Zn2FeO3 (space group No. 44); r2SCAN+U; net magnetic moment μ: 0.00 μ_B/atom
hexagonal rhenium diboride; r²SCAN; B p partial density of states at the Fermi level: 0.038 per eV per atom of any kind